Computed values

- cell of 16 MgO formula units in the NaCl structure with 2 Be substituting for Mg, SG Cm, 1 SQS, stress = 0, pseudocubic a ≤ b ≤ c: PBEsol (remark: the same calculation in r2SCAN+rVV10 missed its lab check) frequency of the soft mode polarized along a 440 1/cm, soft phonon frequency for polarization along b 440 1/cm, soft-mode wavenumber along c 388 1/cm, soft-mode share of the a-axis lattice permittivity 0.13, soft-mode fraction of the ionic dielectric constant along b 0.13, fraction of the c-axis ionic permittivity due to the soft mode 0.34
- rutile TiO2, (100) film clamped to the lattice of WO2, space group C2, the ideal rutile cell's axes: PBEsol (remark: the same calculation in r2SCAN+rVV10 missed its lab check; r2SCAN+rVV10 missed a lab check of how strain shifts anatase's soft mode; undoped rutile TiO2 comes out much too soft) frequency of the soft mode polarized along a 135 1/cm, soft phonon frequency for polarization along b 131 1/cm, soft-mode wavenumber along c 181 1/cm, soft-mode share of the a-axis lattice permittivity 0.17, soft-mode fraction of the ionic dielectric constant along b 0.27, fraction of the c-axis ionic permittivity due to the soft mode 0.92